Calculated properties

When the Be–Hf complex (Be_Al–Hf_Al) in wurtzite aluminum nitride (charge 0) is calculated with r2SCAN, the net Bader charge of one nitrogen atom located 1.2 Å from the centre of the defect is -2.15 e, the net Bader charge of one nitrogen atom located 1.9 Å from the centre of the defect is -2.38 e, the q_Bader(N) averaged over 2 atoms 2.7 Å from the defect center is -2.19 e, the q_Bader(Al) averaged over 2 atoms 2.7 Å from the defect center is 2.40 e, the q_Bader(N) averaged over 2 atoms 2.9 Å from the defect center is -2.40 e and the net Bader charge of one nitrogen atom located 3.4 Å from the centre of the defect is -2.22 e. We ran r²SCAN on r²SCAN+rVV10 geometries on a surface N atom (bonded to 3 Si; 2.0 Å below the adsorbate-free surface's top heavy atom) beside reacted GaMe3 (split into CH3Ga (on N) and 2 × CH3 (on Si)) on bare (10-10) β-Si3N4 (coverage 0.76 per nm²) (remark: other products may be lower) and found that its ground-state Bader charge of N is -2.31 e and its QTAIM charge of N in the presence of the core hole, including the hole's charge is -1.73 e. We ran r2SCAN on the N–Ti complex (N_O–Ti_In) in bixbyite indium oxide (charge +2, on the In site with 6 O at 2.13 to 2.23 Å, atom: N with 1 O at 1.51 Å, 1 Ti at 1.93 Å and 2 In at 2.36 Å, part of the defect) and found that its ground-state Bader charge of N is -0.84 e. When an N atom (bonded to 4 Ti at 1.94 to 2.29 Å and 1 La at 2.40 Å; bonded to the added La; 0.3 Å into the electrode from the electrode's outer plane) at La on Ti's site (0.6 Å outside the electrode's outer plane) in a stack of monoclinic ZrO2(010) between TiN(001) electrodes with 5.5 more O per nm² is calculated with r2SCAN (remark: one small model of the interface), the ground-state Bader charge of N is -1.59 e. When one nitrogen atom introduced into the amorphous Ta75Si25 structure (in one cell, at the highest saddle of the easiest endless path, with nearby atoms Si 1.82, Ta 2.12, Ta 2.14, Ta 2.36, Ta 2.44, Ta 2.65 Å away) is calculated with r2SCAN (remark: a learned potential made the glass), the partial charge on nitrogen from Bader analysis is -1.88 e, the approximate volume change per added N atom is 4.3 Å³ and the largest displacement magnitude among host atoms (on Si) is 0.77 Å. We ran r²SCAN on r²SCAN+rVV10 geometries on an N atom (in C6H19N3OTa; bonded to 2 C and Ta; one of 3 alike) of the adsorbed product of the step O-Ta(NMe2)4* + H2O → O-Ta(NMe2)3(OH)* + HNMe2 (earlier: Ta(NMe2)5 binds at O-H and loses NMe2 as HNMe2) on a-Ta2O5 (4.7 OH/nm²) (coverage 0.79 per nm²) (remark: one small patch, and a learned potential made the glass; the surface is metastable, as it has a lower form; the product may have lower forms) and found that its ground-state Bader charge of N is -1.27 e, its QTAIM charge of N in the presence of the core hole, including the hole's charge is -1.20 e, its ΔN_Bader of the adsorbate (core-hole state minus ground state, overestimates charge transfer) is 0.15 and its peak-to-peak variation of the initial-state nitrogen 1s shift among like atoms is 0.15 eV. When an N atom (in H3N2; bonded to 2 H and N, and to Pt of the surface) of the adsorbed product of the step N2H4 → NHNH2* + H* (N2H4 dissociates at a bond to H) on clean (111) surface of platinum (coverage 0.94 per nm²) is calculated with r²SCAN on r²SCAN+rVV10 geometries (remark: the program warned about the relaxation's electronic state; the product may have lower forms), the ground-state Bader charge of N is -0.76 e, the QTAIM charge of N in the presence of the core hole, including the hole's charge is -0.93 e and the ΔN_Bader of the adsorbate (core-hole state minus ground state, overestimates charge transfer) is 0.65. We ran r²SCAN on r²SCAN+rVV10 geometries on an N atom (in C8H24N4Ta; bonded to 2 C and Ta; accepting an H bond from O; one of 4 alike) of the adsorbed product of the step O-H* + Ta(NMe2)5 → O-Ta(NMe2)4* + HNMe2 on hydroxylated hexagonal La2O3(0001) (10.0 OH/nm²) (coverage 0.83 per nm²) (remark: one of several forms of this termination; the surface is metastable, as it has a lower form; the product may have lower forms) and found that its ground-state Bader charge of N is -1.27 e and its peak-to-peak variation of the initial-state nitrogen 1s shift among like atoms is 0.21 eV. We ran r²SCAN on r²SCAN+rVV10 geometries on an N atom (bonded to 2 C and Sn, and to Hf of the surface; one of 2 alike) of intact adsorbed Sn(NMe2)4 on hydroxylated (-111) surface of monoclinic HfO2 with 2.3 terminal and 2.3 bridging OH groups per nm² (coverage 0.76 per nm²) (remark: at best metastable, as a reacted form is lower) and found that its ground-state Bader charge of N is -1.26 e, its QTAIM charge of N in the presence of the core hole, including the hole's charge is -1.19 e, its ΔN_Bader of the adsorbate (core-hole state minus ground state, overestimates charge transfer) is 0.19 and its peak-to-peak variation of the initial-state nitrogen 1s shift among like atoms is 0.17 eV. We ran r2SCAN on one nitrogen atom introduced into the amorphous Ru37Ta37N26 structure (in one cell, at the most stable site, with nearby atoms Ta 1.97, Ta 2.02, Ta 2.04, Ru 2.24, Ru 2.27 Å away) (remark: a learned potential made the glass) and found that its partial charge on nitrogen from Bader analysis is -1.46 e, its approximate volume change per added N atom is 7.8 Å³ and its largest displacement magnitude among host atoms (on Ta) is 0.34 Å. When N migration by the interstitial mechanism in Os in P63/mmc (at the highest saddle for diffusion in three dimensions, N next to 3 Os) is calculated with r2SCAN, the q_Bader(N) is -1.01 e and the V_Bader(N) is 7.0 Å³. When an N atom (bonded to 2 C and Hf, and to Mo of the surface; one of 3 alike) of intact adsorbed Hf(NEt2)4 on clean (110) surface of molybdenum (coverage 0.65 per nm²) is calculated with r²SCAN on r²SCAN+rVV10 geometries, the ground-state Bader charge of N is -1.26 e, the QTAIM charge of N in the presence of the core hole, including the hole's charge is -1.20 e and the ΔN_Bader of the adsorbate (core-hole state minus ground state, overestimates charge transfer) is 0.61.